Calculated properties

We ran PBEsol on HSE06 geometries on a defect pair of a N dopant on an O site and a Na dopant on a Mg site in periclase (magnesium monoxide) (charge 0, spin 1, about C2v symmetry, nucleus: Na with 5 O at 2.15 to 2.22 Å and 1 N at 2.24 Å, part of the defect, 2.24 Å from the atom with the most spin) and found that its ²³Na NQCC is 1.25 MHz and its spin density integrated over the atom's Voronoi cell is 0.021 electrons.